Simulation summary

* In-for-Al substitution at the (21-30) 180° domain wall of wurtzite-structure AlN, stepped IDB* (a kink each 2½ cells), propagating through movement of those kinks, net defect charge 0, one defect in each 123 Å² of wall: LDA on r²SCAN+rVV10 geometries (remark: not checked against measurements) defect binding energy at the domain wall, where positive values favor binding 0.019 eV, absolute difference in defect energy between the two domains 0.000 eV
* Gd-for-Al substitution at the (10-10) 180° domain wall of wurtzite-structure AlN, zigzag inversion domain wall IDB*, defect charge 0, one defect in every 185 Å² of wall plane: r²SCAN+rVV10 (remark: not checked against measurements) defect binding energy at the domain wall, where positive values favor binding 0.044 eV, absolute difference in defect energy between the two domains 0.000 eV
* Al dopant on the Hf site at the 180° (010) domain wall in orthorhombic Pca2_1 HfO2, tetragonal pattern retained, polar layers in registry, -1% biaxial strain perpendicular to the polar axis, charge state -1, defect at fractional (0, 0, 0) of the non-polar parent, 53 Å² of wall area per defect: PBEsol on r²SCAN+rVV10 geometries (remark: not checked against measurements; the wall slides freely from some places; the wall is held partway through a step, so it depends on the defects' spacing; uncorrected for its images' field, which can attract the wall) defect binding energy at the domain wall, where positive values favor binding 0.247 eV
* Er-for-Al substitution at the (11-20) 180° domain wall of wurtzite-structure AlN, inversion domain boundary of armchair type, q = 0, areal defect density 1/(107 Å²): HSE06 on r²SCAN+rVV10 geometries (remark: not checked against measurements) defect binding energy at the domain wall, where positive values favor binding 0.030 eV, absolute difference in defect energy between the two domains 0.000 eV
* Cr-for-Ga substitution at the (21-30) 180° domain wall of wurtzite-structure GaN, stepped IDB* (a kink each 2½ cells), propagating through movement of those kinks, net defect charge 0, one defect in each 87 Å² of wall: HSE06 on r²SCAN+rVV10 geometries (remark: not checked against measurements) defect binding energy at the domain wall, where positive values favor binding 0.290 eV, absolute difference in defect energy between the two domains 0.003 eV
* Cd in place of Al at the 180° domain wall on (11-20) in wurtzite AlN, the armchair inversion boundary, charge -1, one defect per 107 Å² of wall: r²SCAN+rVV10 (remark: not checked against measurements; uncorrected for its images' field, which can attract the wall) defect binding energy at the domain wall, where positive values favor binding 0.031 eV, absolute difference in defect energy between the two domains 0.000 eV
* Gd dopant on the Hf site at the 180° (110) domain wall in orthorhombic Pca2_1 Hf0.5Zr0.5O2, tetragonal pattern inverted, polar layers in register, layer-ordered cations alternating along c, defect in charge state -1 at (0, 0, 0) (non-polar parent cell), wall coverage 1 per 74 Å²: LDA on r²SCAN+rVV10 geometries (remark: not checked against measurements; uncorrected for its images' field, which can attract the wall) defect binding energy at the domain wall, where positive values favor binding 0.045 eV, absolute difference in defect energy between the two domains 0.000 eV
* Si dopant on the Hf site at the 180° (010) domain wall in orthorhombic Pca2_1 Hf0.5Zr0.5O2, with the tetragonal pattern reversed and the polar layers in register, which is locally Pbca, cations ordered in planes that alternate along c, at +1% biaxial strain across the polar axis, charge 0, defect at (0, 0, 0) of the non-polar parent's cell, one defect per 53 Å² of wall: LDA on r²SCAN+rVV10 geometries (remark: not checked against measurements) defect binding energy at the domain wall, where positive values favor binding -0.027 eV, absolute difference in defect energy between the two domains 0.002 eV
* O vacancy at the 180° domain wall on (010) in polar orthorhombic (Pca2₁) HfO2, with the tetragonal pattern reversed and the polar layers in register, which is locally Pbca, at -2% biaxial strain across the polar axis, charge +2, defect at (0.25, 0.75, 0.25) of the non-polar parent's cell, 3-fold O site, one defect per 52 Å² of wall: LDA on r²SCAN+rVV10 geometries (remark: not checked against measurements; uncorrected for its images' field, which can attract the wall) defect binding energy at the domain wall, where positive values favor binding -0.005 eV, absolute difference in defect energy between the two domains 0.001 eV